r2SCAN predicts that tetragonal La₂Rh₄CoNiB₂ (I4/mmm) has a theoretical band-gap energy of 0.00 eV.

r2SCAN+rVV10 predicts that tetragonal WOCl₄ (I4) has a cell parameter a of 8.429 Å, a unit-cell edge length c of 3.900 Å, a mass density of 4.094 g/cm³ and an average nearest-neighbor distance of 2.105 Å. In the lab, WOCl4 (I4) shows a = 8.463, c = 3.989 Å (tetragonal, X-ray powder diffraction) and a density of 3.95 g/cm³ (tetragonal).

vdW-DF-cx gives tetragonal MgZr₂Au₃ (P4/mmm) an E_form of -0.57 eV/atom.

PBEsol gives BeNaAgSiSe4 (I-4) (-2.4% uniaxial strain along [110], other dimensions held) a theoretical band-gap energy of 1.55 eV.